DFT results

Mn3Co (Pm-3m), Cu substituting for Co, 1 in 8
functional: r2SCAN meta-GGA
remark: doubtful: it includes the strain energy of another functional's geometry
substitution energy E$_{sub}$: -8.32 eV

1T-TiS$_2$ (P$\bar{3}$m1), I dopant on a S site, site fraction 1/18
functional: r²SCAN+SOC
remark: doubtful: it includes the strain energy of another functional's geometry
substitution energy E$_{sub}$: 0.44 eV

NaBe4As3 (P4/mmm), Li substituting for Na, 1 in 8
functional: SevenNet-l3i5 (machine-learned potential)
substitution energy E$_{sub}$: 0.32 eV

triclinic La$_2$ZnO$_4$ (P$\bar{1}$), Se dopant on an O site (site 4 of 4), site fraction 1/16
functional: HSE06 hybrid DFT
substitution energy E$_{sub}$: 1.98 eV